formula  system  method  remark  result
amorphous phase of In-Ga-Zn-O with 4:2:3 cation stoichiometry  Zn atom (bonded to 4 O; 2.45 Å from the defect) at interstitial H (charge +1; as a hydroxyl; nearest metals Zn at 2.4 Å, In at 2.5 Å, Zn at 2.6 Å, In at 2.7 Å and Ga at 3.0 Å)  DFT (r2SCAN)  such values missed their lab check; a learned potential made the glass  ⁶⁷Zn quadrupolar coupling constant C_Q 44.0 MHz; quadrupole asymmetry parameter η 0.41
amorphous InGaZnO4  Zn atom (bonded to 5 O; 3.13 Å from the defect) at an O vacancy holding one H (charge -1; as H on metal; the missing O was bonded to 1 In and 2 Zn; nearest metals Zn at 1.9 Å, In at 2.2 Å, Zn at 2.4 Å, Ga at 3.0 Å and Zn at 3.5 Å)  LAK on r2SCAN geometries  such values missed their lab check; a learned potential made the glass; metals trap two of the electrons, and in HSE06 such forms are almost never as stable as charge +1  ⁶⁷Zn quadrupolar coupling constant C_Q -28.0 MHz
amorphous phase of In-Ga-Zn-O with 5:1:6 cation stoichiometry  Zn atom (bonded to 4 O at 1.93 to 2.11 Å), melt-quench model no. 2, without defects  DFT (r2SCAN)  such values missed their lab check; a learned potential made the glass  ⁶⁷Zn quadrupolar coupling constant C_Q -21.5 MHz; quadrupole asymmetry parameter η 0.81
amorphous phase of In-Ga-Zn-O with 2:1:2 cation stoichiometry  Zn atom (bonded to 4 O at 1.90 to 2.04 Å), melt-quench model no. 3, without defects  HSE06 on r2SCAN geometries  such values missed their lab check; a learned potential made the glass  ⁶⁷Zn quadrupolar coupling constant C_Q -18.7 MHz
amorphous Ga-Zn mixed oxide with a molar Ga-to-Zn ratio of 1:5  Zn atom (bonded to 4 O; 4.00 Å from the defect) at interstitial H (charge -1; as H on metal; nearest metals Zn at 1.7 Å, Zn at 2.0 Å, Zn at 2.2 Å, Zn at 3.0 Å and Ga at 3.2 Å)  DFT (r2SCAN)  such values missed their lab check; a learned potential made the glass; usually not the lowest form at this charge  ⁶⁷Zn quadrupolar coupling constant C_Q -18.0 MHz; quadrupole asymmetry parameter η 0.86
amorphous phase of In-Ga-Zn-O with 5:1:3 cation stoichiometry  Zn atom (bonded to 4 O; 3.78 Å from the defect) at an O vacancy holding two H (charge 0; as two H on metals; the missing O was bonded to 2 In and 1 Zn; nearest metals In at 2.1 Å, In at 2.1 Å, Zn at 2.2 Å, In at 3.2 Å and Zn at 3.2 Å)  HSE06 on r2SCAN geometries  such values missed their lab check; a learned potential made the glass; the sign means little, as η is near 1  ⁶⁷Zn quadrupolar coupling constant C_Q 14.7 MHz
amorphous phase of In-Ga-Zn-O with 1:1:4 cation stoichiometry  Zn atom (bonded to 5 O at 1.89 to 2.36 Å), melt-quench model no. 1, without defects  HSE06 on r2SCAN geometries  such values missed their lab check; a learned potential made the glass; the sign means little, as η is near 1  ⁶⁷Zn quadrupolar coupling constant C_Q -31.4 MHz
amorphous phase of In-Ga-Zn-O with 1:1:2 cation stoichiometry  Zn atom (bonded to 4 O at 1.95 to 2.05 Å) (the lower in coupling of 2 such), melt-quench model no. 1, without defects  r2SCAN with semicore states  such values missed their lab check; a learned potential made the glass  ⁶⁷Zn quadrupolar coupling constant C_Q -17.8 MHz